First-principles data

GaHgCuGeTe$_{5}$ (space group C2, no. 5)
functional: hybrid DFT (HSE06)
volume: 30.8 Å³ per atom